TaNb6Al (2 1 0) surface (space group No. 25) | r²SCAN | work function 4.12 eV
GdFeNi2Cu2 (1 3 0) surface (space group No. 65) | r²SCAN | work function 3.83 eV
TlCu4TeSe2 (space group P4/mmm), (103) surface | r²SCAN | work function 4.62 eV
Ni2Be3Si (space group R-3m), (0001) surface, no spin | r²SCAN | work function 4.84 eV
HfTa2N (0 1 0) surface (space group No. 71) | r2SCAN+rVV10 | work function 4.16 eV
Sc4ZrP5 (0 1 0) surface (space group No. 71) | r²SCAN | work function 3.99 eV
PrMo2Si2C (1 0 3) surface (space group No. 123) | r²SCAN | work function 3.49 eV
orthorhombic tungsten monoboride (1 3 0) surface | r²SCAN | work function 4.81 eV
SrBeSi (10-13) surface (space group No. 194) | r²SCAN | work function 2.73 eV
β-dimolybdenum nitride (0 0 1) surface | r²SCAN | work function 3.67 eV; vs observed: Mo2N (phase not stated): work function 5.33 eV
Sc7As4Te3 (0001) surface (space group No. 166) | GGA-PBEsol | work function 4.62 eV
D019 trititanium aluminide (10-10) surface | r²SCAN | work function 3.48 eV